formula; case; functional; formation energy [eV]
gadolinium aluminate perovskite; neutral oxygen vacancy, 4c site (0.48, 0.25, 0.57), under O-rich conditions; r²SCAN; 6.94